| Crystal | Method | Electron polaron binding [meV] |
|---|---|---|
| olivine-type LiScSiO4 | r²SCAN | 486 |